Computed values

| crystal | system | method | remark | excess-oxygen formation energy at the initially stoichiometric interface (uncorrected, chemical potential set by O<sub>2</sub> at 0 K) [eV per O added] |
|---|---|---|---|---|
| shorted FeCAP made of (111)-oriented Pca21 HfO<sub>2</sub> and Ru(0001) electrodes | 6 cation planes thick, hcp Ru strained to fit the film, abrupt single-domain model, polarization counted from cubic fluorite, with 1/2 O added for each outermost cation at its top interface, polarized toward the top interface | PBEsol on r²SCAN+rVV10 geometries | not checked against measurements; includes any change in the interface's reconstruction | -3.10 |
| short-circuited TiN(111)/Pca2_1-HfO<sub>2</sub>(001)/TiN(111) heterostructure with each electrode terminated by its Ti plane | 8 cation planes thick, rock-salt TiN strained to fit the film, abrupt single-domain model, polarization counted from cubic fluorite, with 1 O added for each outermost cation at its top interface, polarized away from the top interface | RPBE on r²SCAN+rVV10 geometries | not checked against measurements; includes any change in the interface's reconstruction | -4.23 |